Simulation summary

We ran RPBE on interstitial Cl in Al6Re [Cmcm] (remark: not checked against measurements; a lower pair with a displaced host atom isn't counted; a host atom left its site as it relaxed) and found that its formation energy relative to that of Cl's most stable site (extreme Al-rich limit, where a native defect costs no energy) is 0.80 eV, its formation energy relative to that of Cl's most stable site (extreme Re-rich limit, where a native defect costs no energy) is 0.00 eV and its formation energy relative to that of Cl's most stable site (chemical potentials midway between their two extremes) is 0.00 eV.
When Cl substituting for Pd in an off-center position in Pd1 Si1 [Pnma] is calculated with RPBE (remark: not checked against measurements; a lower pair with a displaced host atom isn't counted; only metastable, as the same atoms are lower as a pair), the formation energy relative to that of Cl's most stable site (extreme Pd-rich limit, where a native defect costs no energy) is 2.19 eV and the formation energy relative to that of Cl's most stable site (chemical potentials midway between their two extremes) is 0.84 eV.